Computed values

Within r²SCAN+rVV10 on rescaled rev-vdW-DF2 geometries, interstitial B in the subsurface of Al-terminated NiAl(100) (1.5 B atoms/nm², most stable site 2.15 to 4.3 Å deep) (remark: the same calculation in rev-vdW-DF2 missed its lab check on pure metals; run without spin, though it may be magnetic) is found to have a ΔE relative to on-surface B of 2.92 eV.